Crystal, Case, Functional, Remark, M_tot per dopant [μB], Site-projected magnetic moment of C [μB], Magnetic moment on the ligands of C [μB]
"c-BN:C (F-43m) with C_N on 1.56% of N sites, 1.3×10²¹ cm⁻³", "neutral impurities periodically arranged on sites of 3m symmetry, undoped crystal's r2SCAN cell dimensions, no spin-orbit interaction", LAK on r2SCAN geometries, "not checked against measurements; another form is close in energy, and other methods may prefer it", 1, 0.24, 0.10